{"formula": "Mg2CdSe3", "sg": "Cc", "xc": "PBEsol", "ΔH_f [eV atom⁻¹]": -1.00}
{"formula": "Cd₃Mg₃S₄Te₂", "sg": "Pm", "case": "neutral vacancy on the Mg sublattice (VMg) (site 1 of 3), calculated in a cell of 24 atoms", "xc": "PBEsol", "remark": "doubtful: the moment doesn't fit the electron count, so bands are partly filled on this k-mesh", "net spin magnetization integrated over the cell [Bohr magnetons]": 1.053, "largest on-site spin moment [Bohr magnetons]": 0.195}
{"formula": "AlCu₂IrSc₄", "sg": "R3̄m", "case": "(101̄0) facet, 4.0-Å-thick slab", "xc": "LDA", "remark": "doubtful: it includes the strain energy of another functional's geometry", "surface formation energy [J/m^2]": 1.90}
{"formula": "MgPbSnSe3", "sg": "P3m1", "case": "neutral Pb-on-Se antisite (next to 3 Mg and 3 Sn), 54-atom cell", "xc": "r2SCAN+rVV10", "remark": "doubtful: the moment doesn't fit the electron count, so bands are partly filled on this k-mesh", "net spin magnetization integrated over the cell [Bohr magnetons]": 0.999, "largest on-site spin moment [Bohr magnetons]": 0.163}